{"compound": "a-Si3N4 with 4.3 NH2/nm² and 4.3 NH/nm²", "system": "HfCl4 adsorbed on a full inhibitor layer of butanoic acid (bound by nPrCOOH + NH2* → C4H7O2* + NH3; 4.3 per nm²), less one molecule per cell,, surface cell area 1.16 nm²", "method": "transition-state theory on ωB97M-V//r2SCAN+rVV10", "remark": "not checked against measurements; one patch of a glass that a learned potential made; the slab has a lower form; with estimated vibrations", "Arrhenius activation energy for molecular desorption (250 °C) [eV]": 1.69, "common logarithm of k_des in s⁻¹ for the molecularly adsorbed species leaving intact at 150 °C": -2.4, "common logarithm of k_des in s⁻¹ for the molecularly adsorbed species leaving intact at 250 °C": 1.5, "common logarithm of k_des in s⁻¹ for the molecularly adsorbed species leaving intact at 350 °C": 4.1}